Computed values

With scalar-relativistic PBE0, we obtain for a single gas-phase pair of neutral Al and La atoms (lowest-energy state found, with respect to the isolated atoms) (remark: not checked against measurements) an interaction energy (1.2 Å apart) of 68.35 eV, an interaction energy (1.3 Å apart) of 47.22 eV, an interaction energy (1.4 Å apart) of 31.87 eV, an interaction energy (1.5 Å apart) of 21.21 eV, an interaction energy (1.6 Å apart) of 13.91 eV and an interaction energy (1.8 Å apart) of 5.530 eV. With r²SCAN+rVV10, we obtain for Y-doped polar orthorhombic Hf0.5Zr0.5O2 (Pca2₁) with Y on 6.25% of cation sites and charge-compensating vacancies on 1.56% of O sites ((001) film with ε_xx = ε_yy = -3% in the film plane, one Hf15Zr15Y2O63 SQS supercell, homogeneous reversal via space group Pbcm, O atoms traversing the cation planes) a mean travel of the anions relative to the cations of 0.695 Å and an effective charge of an anion over its travel of -1.94 e. With ωB97M-V//ωB97X-D3(BJ), we obtain for the gas-phase dissociation Ru(CO)3(NMe3)⁺ → Ru(CO)3⁺ + NMe3 (remark: not checked against measurements; far from the other functionals) a dissociation energy at 0 K of 2.35 eV. With PBEsol ΔSCF on r²SCAN+rVV10 geometries, we obtain for a C atom (bonded to 2 H, C and S) of intact adsorbed EtSH on bare, unpassivated (0001) surface of the α polymorph of Al2O3 (surface coverage 0.73 nm⁻²) (remark: not checked against measurements) a core-level C 1s binding-energy shift (relative to C bonded to 2 H, C and S in gaseous EtSH) of -0.29 eV. Calculations on half-Heusler MgPdSb (No. 216) (crystal structure from r2SCAN) with r²SCAN+SOC + Boltzmann transport with a constant mean free path (remark: the same calculation in r2SCAN missed its lab check) yield an apparent carrier density from the size of the mean Hall coefficient at 295 K of 2.42 ×10²² cm⁻³ and a Hall mobility at 295 K per nm of mean free path of 2.18 cm²/(V s). With r²SCAN + Boltzmann transport, we obtain for platinum silicide (Pt2Si) (No. 139) (remark: this method missed its lab check) a phonon-limited resistivity at 295 K (along a) of 4.60 μΩ cm, a phonon-limited resistivity at 295 K (along c) of 3.39 μΩ cm and a phonon-limited resistivity at 295 K (averaged over directions) of 4.11 μΩ cm. With r²SCAN+rVV10, we obtain for one Al atom on free-standing monolayer 1H-WSe2 with O in place of one Se of the upper face (where it lands from below) (remark: this method missed its lab check) a height above the sheet's mid-plane of -3.49 Å. With r²SCAN+rVV10, we obtain for wurtzite AlN with Sc on 8.33% of the cation sites ((0001) film at -2% biaxial strain, one quasi-random Al44Sc4N48 cell, lowest unconstrained path found for polarization reversal in 48 formula units) (remark: not checked against measurements) a switching barrier of 87.1 meV per formula unit. Calculations on the gas-phase reaction In(NEtMe)3 + NH3 → In(NH2)(NEtMe)2 + HNEtMe with transition-state theory on PBE0-D3(BJ) (remark: not checked against measurements; the saddle lies below the separated products; the reactants first form a complex; the barrier from the reactants' complex may be much higher) yield a log10 of the rate per molecule in s⁻¹ under 100 Pa of the co-reactant (200 °C) of 5.7, a log10 of the rate per molecule in s⁻¹ under 100 Pa of the co-reactant (300 °C) of 5.1 and a log10 of the rate per molecule in s⁻¹ under 100 Pa of the co-reactant (400 °C) of 4.6. With LAK with a full core hole on r²SCAN geometries, we obtain for an O atom (of a hydroxyl; neighbours Zn at 2.07 Å (which has 4 O), In at 2.12 Å (5 O); H at 0.981 Å; 0.98 Å from the defect) at interstitial H (charge +1; as a hydroxyl; nearest metals Zn at 2.4 Å, In at 2.7 Å, In at 2.7 Å, In at 2.7 Å and Ga at 3.4 Å) in amorphous phase of In-Ga-Zn-O with 3:1:2 cation stoichiometry (broadened by 1 eV, energy scale aligned to the experimental peak of ZnO) (remark: not checked against measurements; a learned potential made the glass) a peak cross-section of the O K-edge absorption (1st of 3 peaks) of 0.91 Mb, a peak cross-section of the O K-edge absorption (2nd of 3 peaks) of 1.40 Mb and a peak cross-section of the O K-edge absorption (3rd of 3 peaks) of 0.49 Mb. Calculations on bis(cyclopentadienyl)dimethylhafnium adsorbed on a full inhibitor layer of acetic acid (bound by AcOH + OH* → C2H3O2* + H2O; 6.7 per nm²), less one molecule per cell, on amorphous HfO2 with 6.7 OH per nm² (1.19 nm² cell) with transition-state theory on r²SCAN+rVV10 (remark: not checked against measurements; one patch of a glass that a learned potential made; with estimated vibrations) yield a Arrhenius activation energy of molecular desorption (250 °C) of 0.62 eV, a log10 of the prefactor of molecular desorption in s⁻¹ (250 °C) of 17.8, a log10 of the rate constant of molecular desorption in s⁻¹ (150 °C) of 10.4, a log10 of the rate constant of molecular desorption in s⁻¹ (250 °C) of 11.8 and a log10 of the rate constant of molecular desorption in s⁻¹ (350 °C) of 12.7. Calculations on gaseous Ru(dmbd)(CO) (name: carbonyl(2,3-dimethylbutadiene)ruthenium) with binary-encounter-Bethe (BEB) theory on Hartree-Fock orbitals with an ωB97M-V threshold (remark: not checked against measurements; Hartree-Fock's electronic state may differ from DFT's) yield a total electron-impact ionization cross section at 8 eV of 0.163 Å², a total electron-impact ionization cross section at 10 eV of 0.711 Å², a total electron-impact ionization cross section at 12 eV of 1.94 Å², a total electron-impact ionization cross section at 15 eV of 4.06 Å², a total electron-impact ionization cross section at 20 eV of 8.72 Å² and a total electron-impact ionization cross section at 30 eV of 15.8 Å². With r²SCAN+rVV10, we obtain for SiH2Cl2 on clean Mo(110) (adsorbed as the whole molecule, 0.89 per square nanometre) (remark: at best metastable, as a reacted form is lower in r2SCAN+rVV10) a net Bader charge on the adsorbate of -0.89 e and a work function change on adsorption of 0.19 eV. Calculations on an isolated pair of neutral He and Ta atoms (lowest electronic state found, spin-unrestricted) with scalar-relativistic CCSD(T) (remark: unlike r2SCAN's) yield a net number of unpaired spins (0.4 Å apart) of 3, a net number of unpaired spins (0.7 Å apart) of 1, a net number of unpaired spins (0.8 Å apart) of 1, a net number of unpaired spins (1.6 Å apart) of 3 and a net number of unpaired spins (1.8 Å apart) of 3. With HSE06 on r²SCAN+rVV10 geometries, we obtain for wurtzite GaN with Mg on 16.7% of the cation sites and Nb on 8.33% of the cation sites (stress-free, one quasi-random Ga36Mg8Nb4N48 cell, uniform polarization reversal through the layered hexagonal structure) a calculated band gap (at the transition state) of 1.85 eV. With r²SCAN+rVV10, we obtain for a shorted capacitor of wurtzite Al0.67Sc0.33N (0001) on Ti-ended TiN(111) and under Al(111) (8 cation planes thick, ordered alloy with zigzag chains of the rarer cation, rock-salt TiN and fcc Al strained to fit the film, abrupt single-domain model, polarized away from the top interface, planes counted from the interface that the polarization points away from) (remark: not checked against measurements; the bottom electrode is strained by up to 5.6%; an electrode reconstructed) a mean cation Bader charge in cation plane 7 of 2.22 e and a mean cation Bader charge in cation plane 8 of 1.75 e.